First-principles data

- Cs2Tl3Cl5 (space group C2/m): DFT-HSE06 calculated direct gap E$_{g}$,dir 3.961 eV
- Ag$_{2}$S$_{3}$ (space group Fdd2), (010) surface plane, 12.3 Å film: DFT-HSE06 electron affinity 3.55 eV
- Ti4Co7Ge6 (space group Im-3m), Ga substituting for Ge, 1 in 12: DFT-r2SCAN substitution energy 0.07 eV
- CsCaI3 (space group R-3c), (10-10) surface, 7.5 Å film: DFT-HSE06 E$_{surf}$ 0.16 J/m^2
- FeNi2 (space group I41/amd), (001) surface, 10.5 Å film: MACE-MPA-0 (machine-learned potential) E$_{surf}$ 2.92 J/m^2
- Mg$_{2}$AsPO$_{7}$ (space group Cm), V$_{\mathrm{O}}^{×}$ (site 5 of 5), 55-atom cell: DFT-HSE06 calculated widest band gap in the vicinity of the Fermi level 5.319 eV, calculated HOMO-LUMO gap 5.319 eV
- barium iridate (space group P6$_{3}$mc): r2SCAN+D3(BJ) formation energy from the elements -1.84 eV atom⁻¹
- Sn$_{6}$V$_{6}$Hf (space group P6/mmm), (10$\bar{1}$1) surface plane, 8.3 Å film: DFT-r2SCAN mean NN distance 2.621 Å, film thickness t from the outermost nuclear positions 7.175 Å, shortest interatomic distance 2.353 Å